Simulation summary

compound  space group  theory  calculated band gap [eV]
Ta₇Mo  Cmmm  TPSS  0.00
BaCaIn2AsP  C2/m  M05-2X  2.44